| compound | space group | functional | magnetic moment [μB/atom] |
|---|---|---|---|
| triclinic Ag2Cr2O7 | P-1 | r2SCAN meta-GGA | 0.00 |
| PtGa | P213 | r2SCAN meta-GGA | 0.00 |
| tetragonal La7Ni16 | I-42m | r2SCAN meta-GGA | 0.00 |
| Tl4Nb4O13 | Pmma | r2SCAN+rVV10 | 0.00 |
| tetragonal Ag16Cu8P7NS32 | I-4 | r2SCANh | 0.00 |
| orthorhombic NaInTe2 | Ibam | r2SCANh | 0.00 |
| orthorhombic Mg5Se4S | Cmc21 | HSEsol | 0.00 |
| rhombohedral FePt7N16 | R-3 | r2SCAN meta-GGA | 0.00 |